Computed values

(001) monoclinic BiScO₃ surface (No. 14), 3.8 Å thick / r2SCAN meta-GGA / surface energy σ: 0.5 J m⁻²
(100) tetragonal Zr₂Mn₂CGe₂ surface (No. 139), 9.5 Å thick / MACE-MPA-0 (machine-learned potential) / surface energy σ: 1.6 J m⁻²
(010) monoclinic PbIn₂HgCl₄ surface (No. 12), 10.8 Å thick / r2SCAN meta-GGA / surface energy σ: 0.2 J m⁻²
Ti5CuAl4 (P4/mmm), (101) surface, 11.1 Å film / PET-OMat-S (machine-learned potential) / surface energy σ: 1.9 J m⁻²
(100) tetragonal Rh₂LaSi₂N surface (No. 139), 6.0 Å thick / HSE06 hybrid DFT (remark: doubtful: it includes the strain energy of another functional's geometry) / surface energy σ: 1.9 J m⁻²
(0001) hexagonal Zn₃Ta surface (No. 194), 11.1 Å thick / r2SCAN meta-GGA / surface energy σ: 1.9 J m⁻²
(110) tetragonal Nb₃Ti₂N₅ surface (No. 139), 6.5 Å thick / HSEsol (remark: doubtful: it includes the strain energy of another functional's geometry) / surface energy σ: 1.7 J m⁻²
(010) orthorhombic Al₅Cu₂CoRu surface (No. 44), 6.2 Å thick / PET-OMat-S (machine-learned potential) / surface energy σ: 1.1 J m⁻²
Zr3N (R-3c), (10-10) surface, 8.1 Å film / r2SCAN meta-GGA / surface energy σ: 2.1 J m⁻²
(010) orthorhombic NbAgCs₂S₄ surface (No. 70), 14.1 Å thick / DFT (PBEsol) / surface energy σ: 0.2 J m⁻²
(110) tetragonal AgPd₂Hf surface (No. 123), 12.0 Å thick / HSE12s (remark: doubtful: it includes the strain energy of another functional's geometry) / surface energy σ: 1.4 J m⁻²
(110) tetragonal Rh₂Ir₃ surface (No. 139), 7.6 Å thick / HSE12s (remark: doubtful: it includes the strain energy of another functional's geometry) / surface energy σ: 3.3 J m⁻²